Computed values

PbIn₂SnO₆ [R3̄], 1.5 GPa
functional: DFT (r2SCAN)
volume: 16 Å³/atom